formula, system, functional, remark, ¹⁷O QCC (C_Q) [MHz]
non-crystalline InGaZnO₄, "O atom (bonded to 1 In and 3 Zn; 2.68 Å from the defect) at an O vacancy (charge +2; the missing O was bonded to 1 In and 3 Zn; nearest metals Zn at 2.0 Å, In at 2.2 Å, Zn at 2.4 Å, Zn at 2.7 Å and Zn at 3.3 Å)", LAK on r²SCAN geometries, such values missed their lab check; a learned potential made the glass; includes a lasting rearrangement of the glass, 2.84